DFT results

HSE06-D3(BJ)//r2SCAN+rVV10 gives the reaction O-Si(OH)(OEt)2* + H2O → O-Si(OH)2(OEt)* + EtOH (co-reactant's ligand exchange; following O-H* + Si(OEt)4 → O-Si(OEt)3* + EtOH and then O-Si(OEt)3* + H2O → O-Si(OH)(OEt)2* + EtOH; the grafted Si is bonded to one O of the surface) on low-cristobalite SiO2(101) carrying 4.9 single (Q³) SiOH groups per 100 Å² (1.63 nm² supercell) an E_LUMO − E_vac of the slab after reaction, with any gaseous byproduct removed of -1.17 eV.